{"formula": "diamond cubic Si", "sg": "Fd-3m", "case": "Sc on Si's site, charge 0, spin 1/2, about Cs symmetry, nucleus: Si with 4 Si at 2.35 to 2.36 Å, 3.39 Å from the atom with the most spin, mean of 3 alike", "xc": "DD-PBE0 on HSE06 geometries", "remark": "sensitive to the k-mesh; rough, as it's sensitive to the k-mesh; the isotropic part lacks core polarization", "A_iso(²⁹Si) [MHz]": -16.7, "anisotropic part b of the silicon-29 hyperfine interaction (where A∥ = a + 2b) [MHz]": -3.95}
{"formula": "4H-SiC", "sg": "P63mc", "case": "Mn on Si's site, 4H polytype, charge -1, spin 2, on the quasi-cubic site of Si, about Cs symmetry, nucleus: Si with 4 C at 1.83 to 1.90 Å, 3.09 Å from the atom with the most spin, mean of 2 alike, the lower in isotropic coupling's size of 2 such", "xc": "PBEsol on HSE06 geometries", "remark": "the isotropic part lacks core polarization", "A_iso(²⁹Si) [MHz]": -7.49, "anisotropic part b of the silicon-29 hyperfine interaction (where A∥ = a + 2b) [MHz]": -0.56}
{"formula": "alpha-quartz SiO₂", "sg": "P3₂21", "case": "Mg_Si defect, charge -1, spin 1/2, about C1 symmetry, nucleus: Si with 4 O at 1.60 to 1.62 Å, 3.5 Å from the atom with the most spin", "xc": "r²SCAN on HSE06 geometries", "remark": "HSE06, which gave the structure, may spread the hole too far; the isotropic part lacks core polarization", "A_iso(²⁹Si) [MHz]": 2.12, "anisotropic part b of the silicon-29 hyperfine interaction (where A∥ = a + 2b) [MHz]": -0.34}